Relaxed structures from a DFT study of these cases:
- an O vacancy with added S near the interface of HfO2/SiO2 on Si(001)
- an O vacancy near the interface of HfO2/SiO2 on Si(001)

They can include metastable forms and reference structures, such as a clean host or a free molecule. Learned potentials proposed many of the starting structures, and made any amorphous part.

A periodic cell (H4Hf33O129SSi122), relaxed in r2SCAN:
289
Lattice="10.8885 0 0 0 10.8885 0 1.0762 -0.3654 37.9438" pbc="T T T"
O 2.867 2.736 0.13
O 8.331 8.12 0.184
Si 9.474 9.278 0.247
Si 4.045 3.863 0.271
Si 1.603 1.742 0.405
Si 2.016 7.056 0.359
Si 4.117 9.394 0.404
Si 7.213 6.98 0.482
Si 7.524 1.809 0.551
Si 9.197 3.589 0.59
Si 0.256 8.157 1.527
Si 2.84 0.059 1.6
Si 5.688 2.791 1.638
Si 8.498 0.03 1.698
Si 3.042 5.472 1.705
Si 5.647 8.204 1.731
Si 0.115 2.775 1.843
Si 8.322 5.394 1.784
Si 4.287 1.387 2.962
Si 9.8 6.804 2.984
Si 1.544 9.538 2.986
Si 7.051 9.583 3.033
Si 6.941 4.112 3.147
Si 1.577 4.168 3.058
Si 4.356 6.811 3.115
Si 9.797 1.303 3.181
Si 5.646 0.036 4.372
Si 2.945 2.748 4.365
Si 8.364 2.714 4.429
Si 0.23 5.5 4.428
Si 2.928 8.196 4.375
Si 8.421 8.178 4.357
Si 0.271 -0.044 4.482
Si 5.659 5.475 4.524
Si 1.623 1.381 5.777
Si 6.997 1.371 5.774
Si 4.266 4.088 5.796
Si 9.75 4.1 5.763
Si 7.072 6.848 5.791
Si 1.585 6.852 5.774
Si 9.753 9.506 5.79
Si 4.303 9.551 5.752
Si 2.97 0.026 7.148
Si 8.379 0.007 7.11
Si 0.231 2.736 7.122
Si 5.652 2.735 7.134
Si 2.925 5.479 7.132
Si 8.407 5.462 7.147
Si 5.679 8.201 7.13
Si 0.227 8.166 7.159
Si 4.33 1.381 8.522
Si 9.737 1.371 8.474
Si 1.577 4.118 8.49
Si 7.018 4.096 8.485
Si 4.312 6.819 8.488
Si 9.759 6.812 8.527
Si 1.596 9.538 8.494
Si 7.044 9.557 8.502
Si 11.083 -0.013 9.825
Si 8.365 2.726 9.843
Si 2.971 2.785 9.836
Si 5.71 0.03 9.876
Si 11.105 5.444 9.88
Si 5.667 5.453 9.854
Si 2.976 8.192 9.862
Si 8.392 8.188 9.871
Si 1.585 1.38 11.086
Si 9.7 4.084 11.211
Si 1.589 6.83 11.2
Si 7.013 6.824 11.211
Si 4.382 9.538 11.226
Si 7.043 1.387 11.276
Si 4.334 4.112 11.265
Si 9.732 9.548 11.261
Si 2.989 0.091 12.428
Si 11.077 2.647 12.451
Si 2.965 5.522 12.576
Si 8.349 5.477 12.581
Si 11.127 8.177 12.582
Si 8.357 -0.006 12.668
Si 5.694 2.747 12.665
Si 5.732 8.171 12.654
Si 1.551 4.047 13.706
Si 1.7 9.587 13.766
Si 9.751 6.81 13.943
Si 4.312 1.321 13.955
Si 9.805 1.31 13.957
Si 7.034 4.145 14.044
Si 4.259 6.901 14.025
Si 7.077 9.516 14.142
Si 2.632 2.522 15.072
Si 10.964 5.179 15.083
Si 0.59 0.145 15.2
Si 8.744 2.974 15.201
Si 3.345 8.764 15.22
Si 5.155 10.396 15.242
Si 5.711 5.659 15.349
Si 8.423 8.012 15.494
O 1.576 1.385 15.576
O 9.872 4.079 15.688
H 0.875 5.806 16.158
O 2.974 3.322 16.437
O 8.157 2.213 16.521
S 6.887 6.984 16.512
H 5.419 -0.075 16.649
O 11.329 10.241 16.633
O 4.886 5.149 16.671
O 2.601 8.629 16.704
O 9.256 8.322 16.898
Si 1.416 9.335 17.583
O 6.38 3.472 17.924
Si 7.815 2.729 18.017
Si 2.504 3.357 17.98
O 10.048 5.973 17.954
O 0.987 3.957 18.087
Si 5.201 4.557 18.139
Si 9.919 7.575 18.193
O 11.402 8.21 18.317
O 9.138 3.558 18.493
O 2.612 1.867 18.559
Si 10.443 4.543 18.634
O 3.726 4.159 18.712
O 2.102 10.216 18.748
O 7.488 1.49 18.971
O 5.859 5.525 19.266
Si 2.076 0.732 19.552
O 9.07 7.81 19.588
O 11.43 1.178 19.879
O 6.627 10.092 19.979
O 10.671 4.794 20.205
Si 7.51 0.551 20.268
O 9.093 0.23 20.495
Si 6.34 5.185 20.781
O 2.936 0.622 20.907
Si 10.373 1.011 21.064
O 7.79 4.54 21.067
Si 9.192 8.011 21.2
Hf 5.965 8.81 21.298
O 5.253 4.155 21.445
O 6.343 6.667 21.468
O 7.035 1.241 21.641
O 10.344 8.971 21.623
O 3.231 5.773 21.666
Hf 9.683 4.468 21.816
O 10.026 2.421 21.871
O 4.115 8.251 21.881
O 9.295 6.589 22.037
O 7.832 8.571 22.009
O 2.815 3.164 22.19
Si 3.861 4.38 22.2
O 1.521 7.705 22.168
O 11.04 0.295 22.358
Si 2.989 7.199 22.373
O 5.384 10.285 22.577
Hf 3.126 1.056 22.821
O 11.262 4.82 23.138
Hf 0.676 9.248 23.145
Hf 7.561 6.646 23.294
O 2.57 9.968 23.301
Hf 6.555 0.869 23.532
O 4.884 1.982 23.591
O 1.565 1.831 23.757
O 6.449 5.028 23.812
O 3.819 4.621 23.857
O 8.836 4.88 23.926
Hf 10.414 1.558 23.961
O 8.388 2.004 23.991
O 3.329 7.224 24.048
O 5.864 7.63 24.014
Hf 4.424 9.206 24.12
Hf 1.822 3.849 24.175
Hf 10.406 6.044 24.723
O 11.434 7.843 24.674
O 10.613 10.623 24.742
O 8.701 7.457 24.763
O 6.197 10.165 24.894
Hf 7.484 3.626 25.004
Hf 5.025 5.945 24.978
O 3.696 0.364 25.059
O 10.972 3.095 25.264
O 6.567 1.691 25.544
O 1.358 5.499 25.46
Hf 4.527 2.222 25.731
O 2.698 3.029 25.902
O 5.574 4.033 25.925
Hf 2.139 7.332 26.009
O 3.7 8.789 26.026
O 6.677 6.294 26.321
O 3.742 6.037 26.504
O 8.585 9.78 26.514
O 9.762 6.007 26.596
Hf 6.802 -0.229 26.754
Hf 8.281 7.599 26.765
Hf 10.503 10.432 26.793
O 1.438 0.789 26.852
O 7.979 3.774 26.898
O 1.267 9.136 26.868
Hf 3.004 10.489 26.901
O 9.906 1.465 27.036
Hf 0.921 2.729 27.157
O 4.678 0.902 27.352
O 6.478 8.833 27.555
Hf 6.492 4.931 27.884
O 9.962 7.958 28.005
O 1.927 6.915 28.068
O 7.251 1.148 28.189
O 10.371 3.931 28.198
O 2.222 3.806 28.32
Hf 8.858 2.513 28.374
O 4.889 3.676 28.442
Hf 3.362 5.485 28.488
O 8.006 6.19 28.54
Hf 9.937 5.873 28.741
O 5.208 6.401 28.845
O 2.758 9.733 28.863
O 10.601 10.345 28.876
Hf 11.708 8.526 28.973
Hf 5.583 1.891 29.202
O 0.908 1.882 29.347
O 7.282 3.487 29.4
Hf 5.753 8.341 29.385
O 5.395 10.499 29.66
O 3.712 1.52 29.894
O 11.048 6.954 30.108
Hf 2.342 2.983 30.199
O 9.261 1.896 30.268
O 2.895 5.125 30.378
O 7.367 8.217 30.367
Hf 3.59 10.375 30.517
Hf 10.884 0.505 30.582
O 9.522 4.68 30.737
O 4.391 8.484 30.885
O 0.911 9.376 30.881
O 5.837 2.516 31.234
Hf 7.914 3.259 31.389
O 1.929 0.872 31.604
O 1.042 3.704 31.65
Si 7.697 8.419 31.935
Si 10.563 4.519 31.954
O 3.489 3.394 32.069
O 7.061 4.942 32.074
Hf 11.151 7.882 32.133
O 9.159 7.861 32.199
O 9.867 0.107 32.273
O 2.383 7.225 32.253
O 7.447 9.968 32.307
Si 4.818 2.61 32.51
Hf 2.501 5.198 32.455
O 7.795 1.723 32.625
O 11.222 5.83 32.617
O 3.195 9.85 32.694
O 6.489 7.605 32.755
Si 8.393 0.261 32.917
O 4.246 1.128 32.881
O 4.713 5.957 32.942
Si 2.732 0.487 32.99
Hf 4.044 7.966 32.952
O 9.749 3.606 33.061
Si 6.363 5.951 33.091
O 5.431 3.324 33.843
O 11.187 8.73 33.925
O 1.914 0.788 34.314
O 2.424 5.211 34.417
O 8.25 0.078 34.541
O 7.175 5.849 34.504
Si 9.972 3.451 34.721
O 3.402 7.631 34.811
O 11.497 2.894 35.065
O 9.248 7.479 35.237
O 8.776 2.524 35.252
O 3.476 2.551 35.325
O 9.629 4.926 35.276
Si 1.946 1.968 35.438
Si 5.104 2.807 35.37
Si 2.431 6.466 35.435
Si 10.746 8.149 35.355
O 6.188 1.579 35.521
Si 8.476 6.071 35.467
Si 7.802 1.254 35.554
O 11.812 6.991 35.728
O 5.435 3.817 36.61
O 10.802 9.236 36.594
O 1.858 1.28 36.904
O 2.865 5.899 36.898
O 7.859 6.004 36.969
O 8.155 0.792 37.053
H 5.844 9.601 37.138
H 10.762 3.652 37.208
O 4.112 7.893 37.87

A periodic cell (H4Hf33O129SSi122, charge +2), relaxed in r2SCAN:
289
Lattice="10.8885 0 0 0 10.8885 0 1.0762 -0.3654 37.9438" pbc="T T T"
O 2.88 2.712 0.125
O 8.339 8.094 0.185
Si 4.056 3.84 0.27
Si 9.48 9.252 0.253
Si 1.613 1.719 0.391
Si 2.023 7.029 0.362
Si 4.121 9.368 0.397
Si 7.534 1.784 0.545
Si 7.221 6.951 0.472
Si 9.203 3.562 0.584
Si 0.261 8.125 1.526
Si 2.841 0.031 1.591
Si 5.694 2.759 1.633
Si 8.498 0.003 1.695
Si 3.047 5.441 1.705
Si 5.649 8.171 1.72
Si 0.119 2.741 1.833
Si 8.324 5.363 1.778
Si 4.288 1.354 2.952
Si 1.578 4.132 3.049
Si 9.805 6.77 2.976
Si 1.547 9.507 2.981
Si 7.049 9.551 3.021
Si 6.945 4.08 3.143
Si 4.362 6.78 3.111
Si 9.8 1.271 3.176
Si 8.421 8.145 4.338
Si 5.643 0 4.361
Si 2.943 2.711 4.353
Si 8.364 2.679 4.425
Si 0.231 5.46 4.42
Si 2.928 8.161 4.369
Si 5.66 5.441 4.52
Si 0.269 10.807 4.477
Si 4.303 9.514 5.743
Si 1.622 1.342 5.767
Si 6.991 1.333 5.765
Si 4.262 4.049 5.785
Si 9.753 4.061 5.758
Si 1.585 6.81 5.765
Si 7.083 6.817 5.775
Si 9.74 9.469 5.779
Si 2.965 -0.014 7.138
Si 8.369 -0.029 7.104
Si 0.231 2.692 7.116
Si 5.642 2.694 7.124
Si 2.922 5.433 7.126
Si 8.407 5.424 7.134
Si 0.207 8.116 7.138
Si 5.689 8.166 7.112
Si 4.317 1.344 8.518
Si 9.726 1.336 8.467
Si 1.577 4.064 8.491
Si 7.01 4.061 8.461
Si 4.335 6.771 8.456
Si 9.758 6.76 8.527
Si 1.57 9.491 8.458
Si 7.034 9.524 8.502
Si 11.07 -0.06 9.804
Si 8.355 2.71 9.826
Si 5.665 5.4 9.847
Si 2.967 8.134 9.784
Si 5.696 0.004 9.879
Si 2.961 2.733 9.855
Si 11.103 5.381 9.884
Si 8.379 8.141 9.856
Si 1.551 1.324 11.087
Si 1.656 6.746 11.148
Si 9.686 4.036 11.234
Si 7.014 6.77 11.204
Si 4.291 9.518 11.159
Si 9.735 9.482 11.237
Si 7.028 1.395 11.269
Si 4.347 4.057 11.279
Si 2.938 0.041 12.451
Si 11.029 2.553 12.47
Si 5.579 8.081 12.529
Si 11.221 8.116 12.476
Si 8.375 -0.002 12.603
Si 2.965 5.426 12.603
Si 8.366 5.465 12.625
Si 5.696 2.734 12.731
Si 1.541 3.917 13.71
Si 9.976 6.716 13.85
Si 1.664 9.517 13.798
Si 6.743 9.687 13.829
Si 9.781 1.218 14.03
Si 4.234 1.312 13.972
Si 7.06 4.149 14.13
Si 4.23 6.86 14.051
O 9.327 7.857 14.928
Si 2.531 2.393 15.147
Si 11.035 5.077 15.108
Si 7.8 8.229 15.168
Si 4.997 10.387 15.25
Si 0.525 -0.025 15.312
Si 8.769 2.929 15.26
Si 3.267 8.675 15.273
Si 5.713 5.697 15.423
O 1.518 1.222 15.698
O 9.936 3.998 15.767
H 0.988 5.681 16.165
O 2.894 3.223 16.497
H 5.511 -0.154 16.604
O 8.2 2.184 16.601
O 4.853 5.219 16.729
S 6.894 7.15 16.65
O 11.239 9.987 16.722
O 2.544 8.467 16.762
O 9.995 5.868 17.743
Si 1.368 9.127 17.693
O 6.445 3.602 17.869
Si 7.783 2.724 18.063
Si 2.514 3.208 18.062
Si 5.186 4.569 18.176
O 0.991 3.832 18.272
Si 10.415 4.466 18.523
O 0.568 7.919 18.481
O 2.584 1.716 18.621
O 9.143 3.487 18.625
O 3.754 4.032 18.739
O 2.054 10.056 18.821
O 7.284 1.541 18.996
Si 10.323 6.895 18.977
O 5.801 5.573 19.288
Si 2.071 0.576 19.644
O 9.135 7.674 19.751
O 10.599 5.441 19.95
O 11.453 0.98 20.031
O 6.576 10.105 19.993
Si 7.437 0.581 20.277
O 9.03 0.32 20.396
Si 6.329 5.284 20.802
O 2.981 0.535 20.968
Si 10.253 1.124 21.083
O 7.823 4.733 21.057
Si 9.205 8.135 21.333
O 10.005 2.718 21.374
Hf 5.917 8.865 21.351
O 5.277 4.23 21.477
O 6.325 6.766 21.475
O 10.377 9.131 21.579
O 7.008 1.261 21.666
O 3.203 5.795 21.689
Hf 9.712 4.603 21.82
O 4.066 8.287 21.881
O 7.824 8.668 22.066
O 2.857 3.164 22.215
Si 3.873 4.415 22.227
O 9.389 6.738 22.19
O 1.472 7.732 22.193
Si 2.946 7.23 22.393
O 10.615 0.507 22.542
O 5.327 10.343 22.613
Hf 3.146 1.081 22.87
O 11.315 4.843 23.079
Hf 11.527 9.316 23.196
Hf 7.558 6.702 23.317
O 2.507 10.007 23.319
Hf 6.58 0.874 23.56
O 4.919 2.011 23.626
O 1.506 1.824 23.75
O 8.886 4.869 23.826
O 6.488 5.072 23.819
O 3.832 4.654 23.874
O 8.474 2.027 23.97
O 5.857 7.669 24.018
O 3.321 7.263 24.059
Hf 4.393 9.238 24.148
Hf 1.828 3.846 24.186
Hf 10.419 1.489 24.354
Hf 10.435 6.067 24.706
O 11.443 7.858 24.672
O 8.701 7.448 24.789
O 6.19 10.179 24.904
O 10.715 10.477 24.851
O 3.695 0.377 25.044
Hf 7.517 3.636 24.982
Hf 5.042 5.966 24.995
O 11.033 3.207 25.339
O 1.397 5.532 25.421
O 6.628 1.712 25.53
Hf 4.576 2.236 25.749
O 2.743 3.022 25.896
O 5.612 4.044 25.91
Hf 2.157 7.34 26.023
O 3.719 8.809 26.048
O 6.7 6.295 26.324
O 3.765 6.055 26.512
O 8.557 9.767 26.496
O 9.823 6.025 26.591
Hf 6.767 -0.257 26.78
O 1.427 0.786 26.843
O 9.881 1.418 26.832
Hf 8.293 7.604 26.789
O 8.038 3.779 26.859
O 1.312 9.125 26.902
Hf 10.475 10.309 26.882
Hf 3.001 10.502 26.92
Hf 1.007 2.737 27.208
O 4.729 0.874 27.332
O 6.493 8.797 27.561
Hf 6.546 4.918 27.879
O 10.013 8.052 27.951
O 1.965 6.913 28.09
O 7.294 1.126 28.174
O 10.408 3.902 28.183
Hf 8.902 2.459 28.314
O 2.301 3.814 28.322
O 4.954 3.653 28.413
Hf 3.416 5.503 28.507
O 8.068 6.195 28.525
Hf 9.992 5.849 28.725
O 5.271 6.376 28.852
O 2.783 9.758 28.879
O 10.637 10.381 28.914
Hf 0.873 8.527 29.006
Hf 5.639 1.885 29.209
O 0.967 1.896 29.323
O 7.363 3.471 29.354
Hf 5.796 8.323 29.408
O 5.452 10.491 29.648
O 3.767 1.522 29.877
O 11.058 6.959 30.085
O 9.318 1.89 30.219
Hf 2.4 2.986 30.214
O 2.938 5.122 30.381
O 7.422 8.201 30.364
Hf 3.653 10.381 30.526
Hf 10.938 0.529 30.613
O 9.582 4.679 30.711
O 4.421 8.477 30.877
O 0.939 9.376 30.9
O 5.884 2.539 31.212
Hf 7.973 3.269 31.366
O 1.989 0.884 31.591
O 1.086 3.693 31.649
Si 10.609 4.518 31.942
Si 7.74 8.412 31.937
O 7.097 4.944 32.042
O 3.537 3.393 32.065
O 9.198 7.851 32.21
Hf 11.186 7.884 32.16
O 9.908 0.126 32.278
O 2.421 7.227 32.257
O 7.493 9.966 32.282
Si 4.873 2.617 32.502
Hf 2.549 5.199 32.468
O 7.832 1.724 32.583
O 11.268 5.828 32.603
O 6.521 7.601 32.745
O 3.244 9.854 32.687
Si 8.423 0.265 32.904
O 4.306 1.125 32.851
O 4.746 5.953 32.93
Si 2.788 0.494 32.985
O 9.775 3.606 33.035
Hf 4.079 7.963 32.97
Si 6.399 5.944 33.074
O 5.473 3.328 33.838
O 11.215 8.735 33.936
O 1.955 0.79 34.296
O 2.453 5.202 34.42
O 8.263 0.08 34.521
O 7.21 5.834 34.484
Si 9.997 3.444 34.704
O 3.433 7.615 34.815
O 11.522 2.887 35.041
O 8.798 2.518 35.227
O 9.272 7.47 35.232
O 3.504 2.552 35.308
O 9.662 4.919 35.256
Si 1.973 1.968 35.425
Si 5.131 2.807 35.366
Si 2.454 6.453 35.443
Si 10.766 8.142 35.364
Si 7.823 1.251 35.543
O 6.21 1.576 35.511
Si 8.504 6.059 35.455
O 11.837 6.985 35.724
O 5.454 3.807 36.614
O 10.817 9.222 36.605
O 1.877 1.273 36.886
O 2.876 5.872 36.901
O 8.178 0.782 37.038
O 7.882 5.98 36.954
H 5.85 9.576 37.133
H 10.765 3.622 37.199
O 4.115 7.867 37.868

A periodic cell (H4Hf33O129SSi122, charge +1, net moment 1 μB), relaxed in r2SCAN:
289
Lattice="10.8885 0 0 0 10.8885 0 1.0762 -0.3654 37.9438" pbc="T T T"
O 2.876 2.713 0.111
O 8.336 8.093 0.168
Si 4.053 3.84 0.274
Si 9.477 9.251 0.255
Si 1.612 1.719 0.395
Si 2.02 7.031 0.367
Si 4.115 9.368 0.4
Si 7.218 6.953 0.473
Si 7.529 1.784 0.551
Si 9.198 3.561 0.587
Si 0.257 8.127 1.53
Si 2.838 0.032 1.596
Si 5.69 2.759 1.638
Si 8.495 0.001 1.698
Si 3.044 5.442 1.708
Si 5.646 8.172 1.72
Si 0.117 2.742 1.833
Si 8.321 5.366 1.779
Si 4.283 1.356 2.959
Si 9.799 6.772 2.981
Si 1.543 9.509 2.987
Si 7.043 9.552 3.024
Si 1.574 4.134 3.053
Si 6.941 4.083 3.146
Si 4.359 6.782 3.114
Si 9.797 1.273 3.178
Si 8.414 8.147 4.344
Si 5.639 0.002 4.366
Si 2.938 2.713 4.36
Si 8.361 2.681 4.429
Si 0.226 5.462 4.424
Si 2.925 8.163 4.374
Si 5.657 5.444 4.524
Si 0.264 10.81 4.482
Si 1.616 1.345 5.774
Si 6.987 1.337 5.77
Si 4.258 4.054 5.789
Si 9.748 4.064 5.764
Si 1.579 6.813 5.77
Si 7.077 6.819 5.784
Si 4.297 9.517 5.75
Si 9.733 9.473 5.784
Si 2.958 -0.011 7.146
Si 8.364 -0.024 7.113
Si 0.225 2.696 7.125
Si 5.637 2.698 7.128
Si 2.917 5.437 7.131
Si 8.404 5.427 7.144
Si 11.088 8.12 7.14
Si 5.684 8.17 7.121
Si 4.314 1.349 8.523
Si 9.719 1.341 8.478
Si 1.574 4.07 8.498
Si 7.005 4.062 8.47
Si 4.325 6.777 8.464
Si 9.754 6.766 8.536
Si 1.559 9.493 8.462
Si 7.029 9.529 8.512
Si 11.059 -0.061 9.812
Si 8.348 2.712 9.844
Si 2.956 8.145 9.79
Si 5.689 0.011 9.887
Si 2.959 2.739 9.862
Si 5.662 5.406 9.851
Si 11.102 5.387 9.893
Si 8.376 8.146 9.868
Si 1.546 1.325 11.087
Si 9.68 4.051 11.243
Si 1.649 6.756 11.162
Si 7.003 6.777 11.21
Si 4.292 9.512 11.161
Si 7.024 1.39 11.287
Si 4.346 4.066 11.286
Si 9.721 9.494 11.257
Si 2.937 0.041 12.446
Si 11.023 2.556 12.466
Si 5.597 8.112 12.534
Si 11.2 8.114 12.493
Si 8.331 -0.026 12.639
Si 2.974 5.443 12.615
Si 8.36 5.482 12.631
Si 5.697 2.744 12.738
Si 1.546 3.918 13.697
Si 1.665 9.514 13.795
Si 9.938 6.741 13.892
Si 6.809 9.568 13.908
Si 9.772 1.216 14.02
Si 4.242 1.305 13.964
Si 4.263 6.871 14.049
Si 7.061 4.174 14.133
O 9.391 7.835 15.008
Si 2.539 2.39 15.124
Si 11.036 5.078 15.085
Si 8.774 2.94 15.244
Si 5.035 10.383 15.221
Si 0.526 -0.016 15.298
Si 3.291 8.687 15.259
Si 5.782 5.773 15.446
Si 8.042 8.552 15.563
O 1.517 1.233 15.69
O 9.952 3.992 15.777
H 0.998 5.672 16.144
O 2.904 3.216 16.482
H 5.482 -0.138 16.596
O 8.2 2.201 16.591
O 4.864 5.22 16.703
S 6.893 7.172 16.685
O 11.255 10.007 16.723
O 2.557 8.474 16.754
O 10.004 5.877 17.724
Si 1.381 9.134 17.672
O 6.442 3.605 17.894
Si 7.785 2.735 18.048
Si 2.522 3.216 18.039
Si 5.184 4.588 18.148
O 0.994 3.831 18.262
Si 10.418 4.469 18.486
O 0.575 7.931 18.479
O 2.593 1.73 18.624
O 9.143 3.497 18.628
O 3.751 4.048 18.724
O 2.062 10.055 18.82
O 7.308 1.547 18.991
Si 10.328 6.903 18.953
O 5.782 5.571 19.297
Si 2.073 0.579 19.625
O 9.144 7.668 19.752
O 10.597 5.44 19.933
O 11.454 0.982 20.02
O 6.579 10.113 19.987
Si 7.442 0.587 20.264
O 9.03 0.31 20.414
Si 6.317 5.275 20.794
O 2.973 0.537 20.963
Si 10.261 1.119 21.075
O 7.818 4.746 21.078
Si 9.21 8.126 21.326
Hf 5.921 8.855 21.318
O 10.006 2.71 21.384
O 5.28 4.214 21.486
O 6.305 6.754 21.482
O 10.373 9.129 21.588
O 7.005 1.267 21.656
O 3.208 5.79 21.69
Hf 9.723 4.605 21.783
O 4.073 8.287 21.906
O 7.818 8.649 22.049
O 2.85 3.163 22.214
Si 3.873 4.407 22.225
O 9.402 6.736 22.197
O 1.477 7.728 22.191
Si 2.949 7.223 22.394
O 10.637 0.502 22.534
O 5.346 10.323 22.599
Hf 3.141 1.076 22.856
O 11.313 4.838 23.073
Hf 11.532 9.313 23.189
Hf 7.554 6.676 23.294
O 2.512 10.004 23.317
Hf 6.58 0.867 23.542
O 4.917 2 23.614
O 1.51 1.821 23.751
O 8.885 4.861 23.819
O 6.485 5.053 23.827
O 3.832 4.642 23.875
O 8.475 2.014 23.966
O 5.859 7.646 24.03
O 3.317 7.249 24.061
Hf 4.404 9.219 24.129
Hf 1.825 3.843 24.179
Hf 10.421 1.484 24.337
Hf 10.428 6.066 24.686
O 11.44 7.857 24.667
O 8.687 7.436 24.778
O 10.715 10.476 24.847
O 6.191 10.171 24.895
O 3.697 0.372 25.042
Hf 7.523 3.626 24.977
Hf 5.043 5.955 24.997
O 11.032 3.196 25.335
O 1.389 5.527 25.414
O 6.626 1.704 25.52
Hf 4.574 2.228 25.733
O 2.741 3.018 25.895
O 5.614 4.033 25.92
Hf 2.154 7.334 26.015
O 3.718 8.801 26.035
O 6.695 6.289 26.332
O 3.76 6.046 26.512
O 8.558 9.76 26.489
O 9.818 6.023 26.579
Hf 6.771 -0.257 26.765
O 1.429 0.779 26.842
O 9.883 1.411 26.839
Hf 8.292 7.596 26.776
O 8.039 3.772 26.859
O 1.313 9.12 26.897
Hf 10.476 10.303 26.877
Hf 3.006 10.495 26.907
Hf 1.009 2.729 27.2
O 4.729 0.875 27.328
O 6.488 8.802 27.556
Hf 6.546 4.911 27.88
O 10.015 8.047 27.941
O 1.961 6.906 28.085
O 7.292 1.123 28.168
O 10.41 3.898 28.177
Hf 8.903 2.455 28.311
O 2.298 3.81 28.319
O 4.95 3.659 28.43
Hf 3.417 5.498 28.504
O 8.072 6.188 28.522
Hf 9.995 5.847 28.712
O 5.27 6.377 28.851
O 2.789 9.75 28.872
O 10.639 10.374 28.912
Hf 0.876 8.522 29
Hf 5.637 1.88 29.206
O 0.967 1.891 29.323
O 7.363 3.464 29.354
Hf 5.794 8.324 29.401
O 5.45 10.493 29.652
O 3.764 1.518 29.873
O 11.056 6.956 30.078
O 9.319 1.883 30.216
Hf 2.4 2.985 30.209
O 2.932 5.121 30.378
O 7.42 8.201 30.357
Hf 3.648 10.377 30.523
Hf 10.94 0.524 30.609
O 9.584 4.671 30.707
O 4.42 8.475 30.874
O 0.946 9.37 30.896
O 5.884 2.531 31.211
Hf 7.975 3.263 31.364
O 1.989 0.877 31.59
O 1.087 3.685 31.649
Si 10.61 4.511 31.94
Si 7.741 8.408 31.93
O 7.097 4.938 32.038
O 3.54 3.39 32.059
O 9.2 7.845 32.199
Hf 11.188 7.88 32.156
O 9.91 0.119 32.275
O 2.422 7.222 32.254
O 7.495 9.96 32.281
Si 4.874 2.613 32.501
Hf 2.549 5.194 32.468
O 7.835 1.717 32.578
O 11.269 5.823 32.596
O 6.524 7.596 32.739
O 3.244 9.849 32.686
O 4.304 1.121 32.848
Si 8.426 0.26 32.904
O 4.748 5.949 32.925
Si 2.788 0.489 32.984
O 9.775 3.603 33.033
Hf 4.08 7.959 32.968
Si 6.401 5.939 33.071
O 5.473 3.324 33.836
O 11.21 8.733 33.93
O 1.953 0.785 34.294
O 2.457 5.201 34.417
O 8.264 0.077 34.52
O 7.211 5.831 34.479
Si 9.998 3.44 34.704
O 3.434 7.612 34.81
O 11.523 2.883 35.035
O 8.796 2.515 35.219
O 9.271 7.467 35.221
O 3.503 2.548 35.297
O 9.66 4.917 35.25
Si 1.973 1.963 35.426
Si 5.13 2.804 35.367
Si 2.455 6.451 35.444
Si 10.764 8.141 35.362
Si 7.823 1.248 35.545
O 6.21 1.571 35.503
Si 8.503 6.057 35.456
O 11.836 6.981 35.709
O 5.454 3.805 36.611
O 10.818 9.219 36.601
O 1.877 1.269 36.883
O 2.873 5.874 36.901
O 8.179 0.783 37.037
O 7.88 5.98 36.95
H 5.841 9.577 37.134
H 10.751 3.613 37.195
O 4.109 7.868 37.863
